First-principles data

At the r2SCAN meta-GGA level, AsCd₂Cl (space group #115) shows a mass density of 4.83 g/cm3, an energy above the convex hull of competing phases of 39 meV/atom and an energy of cohesion of 2.17 eV per atom. At the r2SCAN meta-GGA level, AlGdZn (space group #186) shows an atomic volume of 21.1 Å^3/atom. According to r2SCAN meta-GGA, Ga₂IrLa (space group #63) has a total magnetic moment per atom of 0.00 μ_B/atom. According to DFT (PBE), BaInSi (space group #156) has a total magnetic moment per atom of 0.00 μ_B/atom. According to a learned potential, which relaxed it where DFT didn't, H₄O₃Rb₂ (space group #44) has a MLIP equilibrium volume V0 of 13.80 Å^3/atom, an energy of formation from structural optimisation using only a machine-learning force field of -1.376 eV per atom and an energy above hull (E_hull) from relaxation with only a machine learning interatomic potential of 22 meV/atom. At the r2SCAN meta-GGA level, BC₂Li₃Ni₉ (space group #189) shows a formation energy per atom of -0.08 eV per atom. At the DFT (PBE) level, FeGdIr (space group #74) shows a total magnetic moment per atom of 1.58 μ_B/atom. According to r2SCAN+rVV10, Br₆TiTl₂ (space group #128) has a mass density of 5.81 g/cm3, an energy above the convex hull of competing phases of -49 meV/atom and an energy of cohesion of 3.27 eV per atom. According to HSE06 hybrid DFT, AlHPbSr (space group #156) has a calculated smallest valence-to-conduction band separation at the same k-point of 1.05 eV and a mass density of 5.83 g/cm3. At the r2SCAN+rVV10 level, Hg₂P₂Se₆ (space group #15) shows a formation energy per atom of -0.19 eV per atom. At the derived from r2SCAN and from the RPA on formation and cohesion (on PBE's orbitals) level, B2 TiOs (space group Pm-3m) shows a RPA correction to E_form of 0.09 eV per atom. At the r2SCAN meta-GGA level, InNaSSe (space group #160) shows a mass density of 4.59 g/cm3, an energy above the convex hull of competing phases of 9 meV/atom and an energy of cohesion of 3.29 eV per atom. At the r2SCAN+U level, CrF₆K₂Zn (space group #123) shows a total magnetic moment per atom of 0.00 μ_B/atom. At the DFT (PBEsol) level, KO₆W₂ (space group #123) shows a mass density of 7.28 g/cm3 and a N(EF) of 0.15 per eV per atom. At the r2SCAN meta-GGA level, CSU₃ (space group #63) shows a largest local moment of 2.03 μ_B, a net magnetization of 0.00 T, a magnitude of the spin polarization at the Fermi level of 0.0 % and a magnetic energy difference ΔE = E_other − EFM (lowest-energy other order) of -47 meV per magnetic atom. According to r2SCAN+rVV10, CaH₂O₂ (space group #164) (orbitals: Ca H O) has a calculated difference between the minimum direct gap and the fundamental band gap of the freestanding monolayer of 0.00 eV, a monolayer ionization potential of 5.23 eV, a vacuum-level shift from one side of a freestanding layer to the other of 0.00 eV, a calculated bandgap difference ΔEg (isolated layer minus bulk crystal) of -0.46 eV and a net sheet magnetisation of a free-standing layer of 0 μB per nm². At the r2SCAN meta-GGA level, Nb₃S₇ (space group #147) shows a ratio of S(p) PDOS to total DOS at EF of 28 %. At the DFT (PBE) level, NiO₄Zn₃ (space group #221) shows a formation energy per atom of -1.10 eV per atom. Experiment gives Li2O4W (R-3) an optical gap of 4.1 eV (direct allowed Tauc fit, UV-Vis Kubelka-Munk Tauc plot). At the HSE06 hybrid DFT level, Li₂O₄W (space group #227) shows a calculated band gap of 6.39 eV. At the DFT (PBE) level, B2 ReTi shows a mass density of 12.83 g/cm3, an energy above the convex hull of competing phases of -103 meV/atom, an energy of cohesion of 6.94 eV per atom and a N(EF) of 0.72 per eV per atom. According to DFT (PBEsol), AsCaFe₂P (space group #123) has a mass density of 5.78 g/cm3 and a N(EF) of 0.44 per eV per atom. At the HSE06 hybrid DFT level, ordered Cs₀.₇₅Rb₀.₂₅I (space group #229) shows a calculated band gap of 4.52 eV. At the r2SCAN meta-GGA level, LuVGe (space group P4/nmm) (remark: the magnetic order is undecided) shows a largest local moment of 0.16 μ_B, a net magnetization of 0.13 T, a magnitude of the spin polarization at the Fermi level of 40 % and a magnetic energy difference ΔE = E_other − EFM (lowest-energy other order) of 2 meV per magnetic atom. At the r2SCAN+D4 level, C2H11P2O2N (space group P1) shows a total magnetic moment per atom of 0.00 μ_B/atom.